Computed values

Compound, Symmetry, System, Theory, Remark, Result
α-Al2O3, #167, "point defect Ta_i, charge 0, spin 1/2, about C1 symmetry, nucleus: Al with 5 O at 1.78 to 2.06 Å, 2.31 Å from the atom with the most spin", r2SCAN on HSE06 geometries, -, ²⁷Al quadrupolar coupling constant -12.2 MHz; spin density integrated over the atom's Voronoi cell 0.013 electrons
adlayer of Me-amd on Al/Cu-terminated θ-CuAl2(101), -, "1.41 nm² cell, Me-amd: N,N'-dimethylacetamidinate", rev-vdW-DF2, not checked against measurements, "mean formation energy per adsorbate at 0.7 per nm², referenced to CH4(g), NH3(g) and H2(g) 2.85 eV; mean formation energy per adsorbate at 1.4 per nm², referenced to CH4(g), NH3(g) and H2(g) 2.83 eV; mean formation energy per adsorbate at 4.3 per nm², referenced to CH4(g), NH3(g) and H2(g) 3.58 eV"